Simulation summary

Nb4Mo (I4/m, tetragonal), (001) plane strained biaxially by -1% by PET-OMAD-S (machine-learned potential) => lowest Γ-point phonon frequency excluding acoustic modes (imaginary reported as negative) 137.6 cm-1
LaAgOSe (P4/nmm, tetragonal), -1% [001] uniaxial strain by r2SCAN => lowest Γ-point phonon frequency excluding acoustic modes (imaginary reported as negative) 43.01 cm-1, mean clamped-ion dielectric constant 6.738, isotropically averaged refractive index n(λ → ∞) 2.596
SiS2 (Pna2_1, orthorhombic), (001) plane strained biaxially by +1.5% by HISS => lowest Γ-point phonon frequency excluding acoustic modes (imaginary reported as negative) 92.75 cm-1
CsRbHCl (R3m, rhombohedral), (0001) plane strained biaxially by +0.8% by LDA => lowest Γ-point phonon frequency excluding acoustic modes (imaginary reported as negative) 57.52 cm-1